Simulation summary

Mo(NtBu)2(NMe2)2 adsorbed on bare Co(0001) (coverage 0.68 per nm², intact) was studied in r2SCAN+rVV10 (remark: partly dissociated, with a bond stretched by over 18%), where its substrate deformation energy E$_{def}$,sub equals 0.82 eV, its deformation energy of the adsorbate equals 5.62 eV, its interaction energy of adsorbate and substrate frozen in their adsorbed geometries equals -9.25 eV and its change in nonlocal dispersion energy on adsorption equals -1.70 eV.

Within r2SCAN+rVV10, hexafluorobutadiene adsorbed on bare RuAl(110) (coverage 1.00 per nm², intact) (remark: at best metastable, as a reacted form is lower in r2SCAN+rVV10) is found to have a substrate deformation energy E$_{def}$,sub of 0.34 eV, a deformation energy of the adsorbate of 2.61 eV, an interaction energy of adsorbate and substrate frozen in their adsorbed geometries of -5.70 eV and a change in nonlocal dispersion energy on adsorption of -0.59 eV.

Within r2SCAN+rVV10, GaMe3 adsorbed on 4H-SiC(0001), with one OH on each top Si atom (coverage 1.02 per nm², intact) (remark: an idealized termination) is found to have a substrate deformation energy E$_{def}$,sub of 0.06 eV, a deformation energy of the adsorbate of 0.08 eV, an interaction energy of adsorbate and substrate frozen in their adsorbed geometries of -0.72 eV and a change in nonlocal dispersion energy on adsorption of -0.34 eV.

AlMe2Cl adsorbed on bare rutile GeO2(110) (coverage 0.93 per nm², intact) was studied in r2SCAN+rVV10 (remark: at best metastable, as a reacted form is lower in r2SCAN+rVV10), where its substrate deformation energy E$_{def}$,sub equals 0.93 eV, its deformation energy of the adsorbate equals 1.06 eV, its interaction energy of adsorbate and substrate frozen in their adsorbed geometries equals -4.35 eV and its change in nonlocal dispersion energy on adsorption equals -0.42 eV.

N$_2$ on β-Si$_3$N$_4$(0001) with surface coverages of 6.0 OH/nm² and 6.0 NH/nm² (coverage 0.67 per nm², intact) was studied in r2SCAN+rVV10 (remark: the surface is metastable, as it has a lower form), where its substrate deformation energy E$_{def}$,sub equals 0.00 eV, its deformation energy of the adsorbate equals 0.00 eV, its interaction energy of adsorbate and substrate frozen in their adsorbed geometries equals -0.16 eV, its change in nonlocal dispersion energy on adsorption equals -0.10 eV, its zero-point energy change upon adsorption (ΔZPE) equals 0.02 eV and its highest harmonic vibrational frequency of the adsorbate equals 2428 cm^-1.

ZnMe2 adsorbed on bare β-Ga2O3(010) (coverage 0.73 per nm², intact) was studied in r2SCAN+rVV10 (remark: the surface is metastable, as it has a lower form; at best metastable, as a reacted form is lower in r2SCAN+rVV10), where its substrate deformation energy E$_{def}$,sub equals 1.20 eV, its deformation energy of the adsorbate equals 1.77 eV, its interaction energy of adsorbate and substrate frozen in their adsorbed geometries equals -5.20 eV and its change in nonlocal dispersion energy on adsorption equals -0.39 eV.

Within r2SCAN+rVV10, HNEt2 adsorbed on hydroxylated monoclinic HfO2(-111), with 2.3 terminal OH and 2.3 bridging OH per nm² (coverage 0.76 per nm², intact) is found to have a substrate deformation energy E$_{def}$,sub of 0.48 eV, a deformation energy of the adsorbate of 0.16 eV, an interaction energy of adsorbate and substrate frozen in their adsorbed geometries of -2.17 eV and a change in nonlocal dispersion energy on adsorption of -0.48 eV.

Within r2SCAN+rVV10, SiF4 adsorbed on TiN(111), with a full layer of NH in the places of the next N (coverage 1.08 per nm², intact) (remark: an idealized termination) is found to have a substrate deformation energy E$_{def}$,sub of 0.01 eV, a deformation energy of the adsorbate of 0.00 eV, an interaction energy of adsorbate and substrate frozen in their adsorbed geometries of -0.27 eV, a change in nonlocal dispersion energy on adsorption of -0.19 eV, a zero-point energy change upon adsorption (ΔZPE) of 0.01 eV and a highest harmonic vibrational frequency of the adsorbate of 1020 cm^-1.